Simulation summary

r²SCAN run on Li2BeGeO4 (space group #82) finished: formation energy per atom = -2.35 eV atom⁻¹
r2SCAN+rVV10 run on BaSrTi2O6 (BST50) (space group #123) finished: formation energy per atom = -3.50 eV atom⁻¹
r²SCAN run on Ca5Rh (space group #62) finished: formation energy per atom = -0.21 eV atom⁻¹
r²SCAN run on Ti2W (space group #164), no spin finished: formation energy per atom = 0.02 eV atom⁻¹
r²SCAN run on cubic rubidium hexaiodostannate finished: formation energy per atom = -1.01 eV atom⁻¹
HSE run on CuGaSe2 (space group P-4m2) finished: formation energy per atom = -0.62 eV atom⁻¹ [experimental value: CuGaSe2 (I-42d): formation enthalpy -316.6 kJ/mol, or -0.8203 eV/atom]
r2SCAN+rVV10 run on InGe2SbTe5 (space group #156) finished: formation energy per atom = -0.15 eV atom⁻¹
r²SCAN run on MnFe2Sn3 (space group #65) finished: formation energy per atom = 0.03 eV atom⁻¹
r2SCAN+rVV10 run on Cs6SeI4 (space group #167) finished: formation energy per atom = -1.61 eV atom⁻¹
HSE06+D3 run on ZnC4O4N6H10Cl2 (space group #14) finished: formation energy per atom = -0.71 eV atom⁻¹
r2SCAN+rVV10 run on Gd2C (digadolinium carbide) (space group #166) finished: formation energy per atom = -0.35 eV atom⁻¹
r²SCAN run on SmCu2Si2 (space group #139) finished: formation energy per atom = -0.64 eV atom⁻¹
r²SCAN run on MnFeCo6 (space group Amm2) finished: formation energy per atom = -0.11 eV atom⁻¹
vdW-DF-cx run on Ta3Se2 (space group I4/mmm) finished: formation energy per atom = -0.52 eV atom⁻¹
r²SCAN run on TaZn2Al (space group #123) finished: formation energy per atom = -0.21 eV atom⁻¹
r²SCAN run on FeCo8Ni23 (space group #123) finished: formation energy per atom = 0.01 eV atom⁻¹
r²SCAN run on Pd5Se (space group #12) finished: formation energy per atom = -0.10 eV atom⁻¹
r²SCAN run on ScCuZn (space group #38) finished: formation energy per atom = -0.33 eV atom⁻¹
r²SCAN run on Ti2CrB6 (space group #191) finished: formation energy per atom = -0.85 eV atom⁻¹
r²SCAN run on Ra5Nb4O15 (space group P-3m1) finished: formation energy per atom = -3.12 eV atom⁻¹
r²SCAN run on AuCu3-type lanthanum tristannide, no spin finished: formation energy per atom = -0.56 eV atom⁻¹ [experimental value: LaSn3 (AuCu3 type, Pm-3m): formation enthalpy -0.657 eV/atom]
r²SCAN run on InB3O6 (space group #146) finished: formation energy per atom = -2.22 eV atom⁻¹
r2SCAN+U+rVV10 run on TlCrO3 (space group Pnma) finished: formation energy per atom = -1.63 eV atom⁻¹
HSE run on Y5ScN6 (space group #12) finished: formation energy per atom = -1.82 eV atom⁻¹
r²SCAN run on Cr3GaC2 (space group #194) finished: formation energy per atom = -0.06 eV atom⁻¹
r²SCAN run on Nd2W2C3 (space group #12) finished: formation energy per atom = -0.28 eV atom⁻¹
r²SCAN run on Mg6Ag3Cd (space group #11) finished: formation energy per atom = -0.15 eV atom⁻¹
r2SCAN+U run on inverse spinel nickel gallate (space group #74) finished: formation energy per atom = -1.95 eV atom⁻¹
r²SCAN run on FeCoSi (space group #164) finished: formation energy per atom = -0.35 eV atom⁻¹
r²SCAN run on MnFe4B2P (space group #140) finished: formation energy per atom = -0.32 eV atom⁻¹
r²SCAN run on CaNi2F6 (space group Pbcn) finished: formation energy per atom = -2.89 eV atom⁻¹
r²SCAN run on Ca6Pd5 (space group #71) finished: formation energy per atom = -0.62 eV atom⁻¹